1T-HfS2 (space group P-3m1), vanadium (V, which isn't a vacancy) on Hf's site by r2SCAN+rVV10 with HSE06 band edges (remark: a lower state may be missing; this method missed its lab check) -> lower end of the stable charge-state range -2 e
tantalum(V) nitride (space group Cmcm), Er_{Ta}, Wyckoff position 4c, coordinated by 6 N at an average distance of 2.08 Å by r2SCAN with HSE06 band edges (remark: a lower state may be missing; a charge may not be stable; a further charge may be stable) -> lower end of the stable charge-state range -2 e
Al7BN8 (space group Cm), Gd_{Al}, chemically ordered alloy, 4b site, 4 N neighbors, mean bond length 1.90 Å by r2SCAN with HSE06 band edges (remark: a charge may not be stable; the carriers may be the host's own; a further charge may be stable) -> lower end of the stable charge-state range -2 e
Al7InN8 (space group Cm), Sb_{Al}, ordered compound, not a random alloy, Wyckoff site 2a, 4 × N at d_avg = 1.91 Å by HSE06 hybrid DFT (remark: a charge may not be stable) -> lower end of the stable charge-state range -1 e
AlGaSb2 (space group P-4m2), N_{Sb}, atomically ordered alloy by r2SCAN+rVV10 with HSE06 band edges (remark: a charge may not be stable) -> lower end of the stable charge-state range -2 e
Al3GaP4 (space group P-43m), H_{P}, atomically ordered alloy by r2SCAN with HSE06 band edges (remark: a charge may not be stable) -> lower end of the stable charge-state range -2 e
ZrSiO4 (space group I41/amd), Ru on Zr's site by r2SCAN with HSE06 band edges (remark: the carriers may be the host's own; a charge may not be stable) -> lower end of the stable charge-state range -4 e
rhombohedral yttrium oxyfluoride, Re_{Y} by r2SCAN with HSE06 band edges (remark: a charge may not be stable; the carriers may be the host's own; a further charge may be stable) -> lower end of the stable charge-state range -4 e
rhombohedral LaAlO3 (space group R-3c), interstitial Ni by DD-RSH-CAM (remark: a lower state may be missing; a further charge may be stable; this method missed its lab check) -> lower end of the stable charge-state range 0.00 e
stibnite Sb2S3 (space group Pnma), interstitial Au by HSE06 hybrid DFT (remark: a lower state may be missing; this method missed its lab check) -> lower end of the stable charge-state range -1 e
monoclinic zirconia (space group P21/c), Re_{Zr} by DD-RSH-CAM -> lower end of the stable charge-state range -3 e
Al2SbAs (space group P-4m2), Rh on Al's site, an ordered alloy by r2SCAN+rVV10 with HSE06 band edges -> lower end of the stable charge-state range -1 e
β-yttrium fluoride, P_{i} by r2SCAN with HSE06 band edges (remark: a lower state may be missing; a charge may not be stable; a further charge may be stable; the carriers may be the host's own) -> lower end of the stable charge-state range -5 e
AlGa3P4 (space group P-43m), Li_{Al}, atomically ordered alloy by HSE06 hybrid DFT -> lower end of the stable charge-state range -2 e
cubic lanthanum oxide (space group Ia-3), Hf_{La}, Wyckoff 8a site, 6-fold coordinated by O, mean neighbour distance 2.45 Å by DD-RSH-CAM (remark: this method missed its lab check) -> lower end of the stable charge-state range 0.00 e
ZnMgO2 (space group Pmc21), P_{O}, chemically ordered alloy, host site 2a with 2 Mg/2 Zn coordination, d_avg = 1.98 Å by HSE06 hybrid DFT (remark: not checked against measurements) -> lower end of the stable charge-state range -1 e